DFT results

[DFT-PBEsol] VAu (P4/nmm): lowest optical phonon at the zone centre (negative if imaginary) = 99.12 cm⁻¹
[PET-OMat-S (machine-learned potential)] Mn₈SeTe₇ (P3m1) (remark: not the ground state): lowest optical phonon at the zone centre (negative if imaginary) = 16.33 cm⁻¹